{"formula": "Ru at the Ir(111)/TaN(0001) coincidence interface with Ta-terminated WC-type TaN", "case": "areal solute density 1/1.02 nm⁻², commensurate 16:13 surface cells, θ = 13.9°, ε(TaN) = 2.7%, 2.7%", "xc": "PBEsol", "remark": "not checked against measurements; an idealized interface, with no sites tried inside the TaN", "minimum segregation energy over all sites, relative to a substitutional site in bulk Ir (negative if bound) [eV]": 0.04}